compound; case; theory; remark; nuclear quadrupole coupling constant of ¹⁷O [MHz]; spin density integrated over the atom's Voronoi cell [electrons]
α-quartz silicon dioxide; F_i–P_Si pair, charge +1, spin 1/2, about C1 symmetry, nucleus: O with 2 Si at 1.60 to 1.63 Å, 2.41 Å from the atom with the most spin; r2SCAN on HSE06 geometries; HSE06, which gave the structure, may spread the hole too far; -4.88; 0.023
m-hafnia; N_O–C_O pair, charge 0, spin 1/2, on the O site with 4 Hf at a mean 2.20 Å and the O site with 3 Hf at a mean 2.08 Å, about C1 symmetry, nucleus: O with 3 Hf at 2.02 to 2.14 Å, 3.1 Å from the atom with the most spin; r2SCAN on HSE06 geometries; this charge is never the stable one; -0.72; 0.017